First-principles data

We ran DFT (r2SCAN) on trigonal CTi2 (P-3m1) and found that its density of states within about 0.2 eV of the Fermi level is 0.709 states/eV per atom, its mean Fermi velocity is 2.688 10⁵ m/s, its shear modulus (Hill average) is 57.73 GPa, its Young's modulus (Hill average) is 152.8 GPa, its elastic constant C11 is 361.1 GPa and its elastic constant C12 is 67.85 GPa.

We ran HSE12 on orthorhombic Al2CuPd6 (Fmmm) and found that its density of states within about 0.2 eV of the Fermi level is 0.228 states/eV per atom.

We ran SevenNet-l3i5 (machine-learned potential) on tetragonal Ni12WMg3 (P4/mmm) and found that its bulk modulus is 157 GPa.

When orthorhombic AuCr3 (Cmmm) is calculated with SevenNet-0 (machine-learned potential) (remark: not the ground state; doubtful: the cell is unstable against strain in DFT), the bulk modulus is 275 GPa.

We ran DFT (r2SCAN) on orthorhombic InCu3PbS4 (Ama2) and found that its energy of formation is -0.45 eV per atom.

We ran B3PW91 on rhombohedral Bi2CdK2Rb2 (R-3m) (+2% isotropic strain within the (10-10) plane) and found that its computed band gap is 1.18 eV.

We ran DFT (r2SCAN) on monoclinic Ti6Si2BC (C2/m) and found that its mean distance from the Ti site to its 2 nearest neighbours is 2.156 Å.

When tetragonal InAlPt6 (P4/mmm) (P4/mmm configuration, 33% heteroatomic pairs) is calculated with optB88-vdW, the density of states within about 0.4 eV of the Fermi level is 0.631 states/eV per atom.